At the rigid-ion Morse (force field) level, ordered Sn₀.₅Si₀.₅O₂ (Cmmm, #65) shows a bulk modulus K of 259 GPa.